When non-polar orthorhombic (Pbcn) HfO2 with S on 3.12% of the anion sites (stress-free, Hf32O62S2 cell) is calculated with DFT-r2SCAN (remark: not checked against measurements), the smallest pseudocubic lattice constant is 4.950 Å, the intermediate axis length of the pseudocubic unit cell is 5.243 Å and the longest pseudocubic lattice parameter is 5.754 Å. When the Al_Hf–Ti_Hf pair in ferroelectric orthorhombic HfO2 (0 charge state, S = 1/2, symmetry close to C1) is calculated with DFT-HSE06 (remark: a lower, rearranged state exists; the electron may be partly the host's own), the summed spin population Σρ(Al) is -0.01 electrons, the summed spin population Σρ(Hf) is -0.01 electrons, the summed spin population Σρ(O) is 1.03 electrons and the summed spin population Σρ(Ti) is -0.01 electrons. We ran HISS on Mo on Si's site near the interface of amorphous SiO2 on monolayer MoS2 (3.1 Å into the amorphous SiO2 from interface 2, at a site bonded to 4 O, Fermi level at the VBM of monolayer MoS2, against bcc Mo and Si) (remark: one site in one model; includes a wider rearrangement of the stack; the defect moves or rebonds away from this site; not converged with the cell's size; a hybrid's energy for a metal is a doubtful reference; not checked against measurements) and found that its formation energy of the defect with charge q = -1 is 7.09 eV. When a C atom (in C2HF3O2; bonded to 2 O and C, and to C of the surface) of reacted CF3COOH (turned into C3H4F3O2 (with CH3 from the slab, on Si)) on amorphous SiO2 terminated with 2.1 OSiMe3 and 2.1 OH per nm² (areal coverage of 0.69 per square nanometer) is calculated with r²SCAN ΔSCF on r²SCAN+rVV10 geometries (remark: its lab check passed, but had no case like this; one small patch, and a learned potential made the glass; the surface is metastable, as it has a lower form; other products may be lower), the C 1s BE (vs. E_vac of the adsorbate-free surface, one-point calibration to experiment) is 293.48 eV. We ran HSE06 on r²SCAN geometries on an O atom (of a hydroxyl; neighbours Ga at 2.00 Å (which has 5 O), In at 2.22 Å (6 O), In at 2.32 Å (5 O); H at 0.991 Å; 0.99 Å from the defect) at interstitial H (charge +1; as a hydroxyl; nearest metals Ga at 2.5 Å, Ga at 2.6 Å, In at 2.8 Å, Ga at 2.8 Å and In at 2.9 Å) in amorphous In-Ga oxide (In:Ga = 1:5) (remark: such values missed their lab check; a learned potential made the glass) and found that its C_Q (e²qQ/h) of ¹⁷O is -5.01 MHz and its electric field gradient asymmetry parameter is 0.81. When calcium solute at the Σ3[1-10](111) symmetrical tilt grain boundary in body-centered cubic molybdenum (solute concentration at the boundary of 1 atom/0.69 nm²) is calculated with DFT-PBEsol (remark: the same calculation in r2SCAN missed its lab check), the segregation energy at the most stable site, relative to a substitutional site in bulk Mo (negative = favorable segregation) is -1.04 eV. When the band of the rock of CH3 bonded to N (mixed with the antisymmetric N-C stretch of CH3 bonded to N; the 3rd highest in wavenumber of 3 such; one mode per cell) at the reacting site after the step Hf(NMe2)4 → Hf(NMe2)3* + NMe2* on (2×2)-O/Ru(0001), 0.25 ML in hcp hollow sites (simulation cell of 1.0 nm²) is calculated with r²SCAN+rVV10 (remark: the product may have lower forms), the share of the assigned vibration in the band is 46 %. When the reaction Ga(CH3)2* + H* → GaCH3* + CH4(g) (elimination from an adsorbed fragment; the group's CH3 leaves with the other site's H) at two bonded surface atoms (Ge-Ga(CH3)2 and Ge-H) on Ge(110) surface with its remaining dangling bonds terminated by H (surface supercell of 1.36 nm²) is calculated with RPBE//r²SCAN+rVV10 (remark: not checked against measurements), the activation energy is 1.74 eV and the reverse barrier height with respect to the products in their adsorbed state is 1.66 eV. We ran r²SCAN+rVV10//rev-vdW-DF2 on Ir(hfac)(CO)2* → Ir(hfac)(CO)* + CO* on Ir(211) + 4.4 Al/nm² (1.82 nm² cell, hfac: hexafluoroacetylacetonate) (remark: the same calculation in rev-vdW-DF2 missed its lab check on clean surfaces' barriers; it may split as it lands) and found that its E_a from the adsorbed reactant is 0.34 eV. When the etch step Cl2(g) → Cl (near the surface, with no covalent bond to it) + Cl (on the site's own Si), with the surface's Si-Cl parted, which frees Cl, where Cl isn't free, but shares its unpaired electron with Cl, 2.6 Å away (the first reaction of Cl2 near the Si-N back bond (to *N) of (*N)2(*NH)SiCl) on β-Si3N4(0001) with 6.0 Cl and 6.0 NH per nm² (1.50 nm² cell) is calculated with r²SCAN+rVV10 (remark: this method missed its lab check on barriers; a spin crossing wasn't calculated; another bond may react more easily; its electronic state is in doubt), the reaction barrier with respect to the adsorbed reactant is 3.13 eV, the energy of the transition state relative to the isolated reactants is 2.92 eV, the energy barrier for the back reaction is 1.05 eV and the max_(i<j) (E_j − E_i) along the reaction path is 3.13 eV. We ran optB88-vdW//rev-vdW-DF2 on SiH3 adsorbed on Si-terminated IrSi(011) (axes b < a < c) precovered with 8.9 CH3 per nm² (1.57 nm² cell) (remark: the same calculation in rev-vdW-DF2 missed its lab check on clean surfaces; an adsorbed state may be short-lived; the layer has a lower arrangement that the search missed) and found that its ΔΔE_ads vs. clean surface (positive = weaker binding) is 0.69 eV. We ran DFT-r2SCAN on the B_C–F_i pair in 4H-SiC (4H polytype, charge +2, Cs symmetry, atom: the defect's B, with 1 F and 2 Si as neighbours) and found that its ω_E (stiffest axis, all other atoms clamped) is 916 cm⁻¹, its middle principal Einstein frequency of the atom with the rest of the lattice held fixed is 890 cm⁻¹ and its single-atom vibrational frequency in the softest direction with all other atoms frozen is 392 cm⁻¹. We ran ωB97X-D3(BJ) on gaseous CoCl2(AsH3)⁻ (triplet, in loosely held pieces, anion of: (arsine)dichlorocobalt) and found that its Co Hirshfeld charge is -0.07 e, its least positive Hirshfeld charge at a single Cl center is -0.44 e, its Hirshfeld charge of the most positive chlorine atom is -0.40 e, its Hirshfeld atomic spin population of cobalt is 1.93 and its Hirshfeld spin population ρ_spin of each Cl is 0.04. We ran RPBE on r²SCAN+rVV10 geometries on a short-circuited SrRuO3/PbTiO3/SrRuO3 (001) capacitor with a tetragonal P4mm film and RuO2-terminated electrodes (17 cation planes, terminated by PbO, cubic perovskite SrRuO3 electrode lattice-matched to the film by strain, abrupt single-domain supercell, the film's outermost cations at the top interface exchanged entirely for Ca, polarized toward that Ca-substituted interface) (remark: not checked against measurements; sensitive to spin; a band edge is near the Fermi level in r2SCAN+rVV10, so carriers may spill into the film; a band edge is near the Fermi level in r2SCAN+rVV10, so carriers may spill into the film in the reference capacitor) and found that its top-interface CBO shift from the stoichiometric-interface value is 0.00 eV. When an ordered monolayer of the sulfonic acid C10H5F17O3S (R-SO3H → RSO3* + H*, R = 1H,1H,2H,2H-perfluorodecyl, H* on a surface anion) on bare MgO(100) (3.25 molecules per nm², 2 per cell) is calculated with rev-vdW-DF2 (remark: this kind of calculation missed its lab check; such tilts were far too large), the avg. tail tilt vs. surface normal is 34.5 deg. When an N atom (bonded to 2 C and Zr, and to W of the surface; one of 2 alike) of intact adsorbed ZrCp(NMe2)3 on adsorbate-free W (110) facet (areal coverage of 0.88 per square nanometer) is calculated with r²SCAN ΔSCF on r²SCAN+rVV10 geometries (remark: not checked against measurements; partly dissociated, with a bond stretched by over 18%), the core-level N 1s binding-energy shift (relative to N bonded to 2 C and Zr in gaseous ZrCp(NMe2)3, a mean over 3 such atoms, after adding the adsorbate-free surface's work function) is 0.81 eV, the initial-state part of the N 1s shift (relative to N bonded to 2 C and Zr in gaseous ZrCp(NMe2)3, a mean over 3 such atoms, after adding the adsorbate-free surface's work function) is 2.86 eV and the final-state (screening) part of the N 1s shift (relative to N bonded to 2 C and Zr in gaseous ZrCp(NMe2)3, a mean over 3 such atoms, after adding the adsorbate-free surface's work function) is -2.05 eV. We ran r²SCAN on HSE06 geometries on the In_Ga–Li_Ga pair in α-GaN (charge 0, spin 1, about C1 symmetry, nucleus: In with 4 N at 2.09 to 2.12 Å, part of the defect, 3.81 Å from the atom with the most spin) (remark: the isotropic part lacks core polarization) and found that its isotropic hyperfine coupling constant a_iso for ¹¹⁵In is -25.9 MHz and its axial hyperfine parameter b for indium-115 (with A∥ = a + 2b) is 2.66 MHz. When an O atom (bonded to 3 In and 1 Zn at 1.92 to 2.28 Å) in amorphous indium-zinc oxide (1:3 In:Zn) (quenched, defect-free, sample ID 7) is calculated with HSE06 on r²SCAN geometries (remark: such values missed their lab check; a learned potential made the glass), the C_Q (e²qQ/h) of ¹⁷O is -1.85 MHz. We ran PBEsol on r²SCAN+rVV10 geometries on a w-GaN(0001) capacitor with SrO-terminated SrVO3(001) electrodes under short-circuit boundary conditions (ferroelectric thickness 8 cation layers, mismatch strain applied to the cubic perovskite SrVO3, abrupt junctions, one domain) (remark: the same calculation in r2SCAN+rVV10 missed its lab check; an electrode reconstructed; sensitive to spin; carriers spilled into the film in r2SCAN+rVV10, so barriers and fields reflect a pinned band edge, not the interface; includes any change in the interface's bonding) and found that its Φ_n(P away from electrode) − Φ_n(P toward electrode) is 2.76 eV. We ran LAK on r²SCAN geometries on a Zn atom (bonded to 4 O; 3.84 Å from the defect) at an O vacancy holding one H (charge +1; as H on metal; the missing O was bonded to 2 Ga and 2 Zn; nearest metals Zn at 1.7 Å, Ga at 1.9 Å, Ga at 2.3 Å, Zn at 2.4 Å and Ga at 3.4 Å) in a-InGaZnO (In:Ga:Zn = 1:3:2) (remark: such values missed their lab check; a learned potential made the glass) and found that its ⁶⁷Zn NQCC (C_Q) is 24.7 MHz. When an ordered monolayer of the sulfonic acid C8H18O3S (R-SO3H → RSO3* + ½ H2, R = octyl) on Rh(111) (clean surface) (surface density 4.6 molecules per nm², 2 in each cell) is calculated with r²SCAN+rVV10 on rev-vdW-DF2 geometries (remark: not checked against measurements), the reaction energy per molecule relative to the uncoated surface and gas-phase molecules (negative = favorable) is -2.05 eV and the Φ_bare is 5.25 eV. We ran DFT-r2SCAN on a Ga atom (bonded to 4 O; 3.15 Å from the defect) at an O vacancy (charge +2; the missing O was bonded to 3 Ga; nearest metals Ga at 1.9 Å, Ga at 1.9 Å, Ga at 2.0 Å, Ga at 3.1 Å and Ga at 3.2 Å) in glassy Ga2O3 (remark: such values missed their lab check; a learned potential made the glass) and found that its ⁷¹Ga quadrupole coupling C_Q (eQV_zz/h) is 13.7 MHz and its electric field gradient asymmetry parameter is 0.80. When the reaction H(g) + Cl* → HCl(g) (abstraction by a radical) at a surface C atom on (110) surface of diamond covered with hydrogen except at the reaction site (C-H at a neighbouring site, 1.07 nm² periodic surface cell) is calculated with ωB97M-V//r²SCAN+rVV10 (remark: r2SCAN+rVV10 missed its lab check on barriers; no saddle was found), the overall energy barrier including desorption (largest rise from any state to a later one) is 0.22 eV. We ran DFT-r2SCAN on an In atom (bonded to 5 O; 3.11 Å from the defect) at an O vacancy holding one H (charge +1; as H on metal; the missing O was bonded to 3 In; nearest metals In at 2.1 Å, In at 2.2 Å, In at 2.3 Å, In at 3.1 Å and In at 3.2 Å) in glassy In2O3 (remark: such values missed their lab check, which had only other elements; a learned potential made the glass) and found that its ¹¹⁵In nuclear quadrupole coupling constant (C_Q) is -273 MHz and its electric field gradient asymmetry parameter is 0.68.